First-principles data

compound	space group	functional	remark	enthalpy of mixing ΔH_mix from the P4/mbm end members CsPbBr₃ and CsSnBr₃ [meV atom⁻¹]
Br₆Cs₂PbSn	No. 83	HSE	-	1.896
Cs4SnPb3Br12	I4/m	HSE	-	1.218
Cs4Sn3PbBr12	I4/m	TPSS	doubtful: it includes the strain energy of another functional's geometry	1.026